trigonal NbVN<sub>2</sub> [P3m1, #156]; WC; calculated band gap: 0.0 eV
trigonal ordered InTe<sub>0.25</sub>Se<sub>0.25</sub>S<sub>0.5</sub> [P3m1, #156], neutral In antisite on the S site (site 1 of 2), 32-atom simulation cell, with respect to the elemental phases; r2SCAN+rVV10; defect formation energy: 3.1 eV
monoclinic Hf<sub>4</sub>PdCd [C2/m, #12], (100)-oriented surface, 17.8 Å thick film; GGA-PBE; density of states within about 0.2 eV of the Fermi level: 1.088 states/eV per atom
monoclinic ordered GeS<sub>0.25</sub>Se<sub>0.5</sub>Te<sub>0.25</sub> [Pm, #6], Sb-for-Te substitution, substituted fraction x = 1/4; r²SCAN; calculated widest gap near the Fermi level: 0.430 eV; calculated gap between filled and empty levels: 0.000 eV
tetragonal ordered In<sub>0.5</sub>Al<sub>0.5</sub>Sb [P-4m2, #115], Ge-for-Sb substitution, substituted fraction x = 1/16; GGA-PBE; lattice constant a: 4.494 Å; lattice constant c: 6.465 Å; mean distance from the doped site to its 4 nearest neighbours: 2.590 Å; change in volume per atom: -1.381 %
AlN, neutral N-on-Al antisite in a sheet, 32-atom cell; HSE06+D3(BJ) (remark: doubtful: the k-mesh, or the interpolation on it, may be too coarse); ionization potential: 3.0 eV
monoclinic ordered Hf<sub>0.75</sub>Zr<sub>0.125</sub>Ti<sub>0.125</sub>N [Cm, #8]; vdW-DF-cx (remark: doubtful: it includes the strain energy of another functional's geometry); energy of formation: -1.9 eV per atom
krutaite (copper diselenide); GGA-PBEsol; density of states within about 0.4 eV of the Fermi level: 0.567 states/eV per atom
monoclinic ordered Ge<sub>0.4</sub>Si<sub>0.6</sub> [Cm, #8], neutral Si monovacancy (site 3 of 6), 30-atom host supercell, Si-rich regime; PET-OMat-S (machine-learned potential); defect formation energy: 3.5 eV
alpha-stannous oxide [P4/nmm, #129], Li-for-Sn substitution, substituted fraction x = 1/16; LDA; density of states within about 0.4 eV of the Fermi level: 0.097 states/eV per atom
r-boron nitride, 2D sheet, N = 3 layers; HSE06@PBE (remark: doubtful); electron affinity: 0.8 eV [measured: BN (cubic, F-43m): electron affinity = -0.3 eV]
PbZnO2 [P4mm], sheet, 1 layer; rVV10; calculated smallest direct gap: 2.955 eV
rhombohedral ordered In<sub>0.4</sub>Ga<sub>0.6</sub>As [R3m, #160]; WC; calculated gap between filled and empty levels: 0.000 eV
AsBr₂Pb₂Rb [P-6m2]; GGA-PBEsol (remark: without LO-TO splitting); top optical phonon: 143 cm⁻¹
ordered SbSBr<sub>0.5</sub>I<sub>0.5</sub>, Se-for-I substitution in a sheet, Se doping level: 25%; HSEsol (remark: doubtful); ionization potential: 5.9 eV
orthorhombic scandium monogermanide [Cmcm, #63], (010)-oriented surface, 15.2 Å thick film; GGA-PBE; density of states within about 0.2 eV of the Fermi level: 0.550 states/eV per atom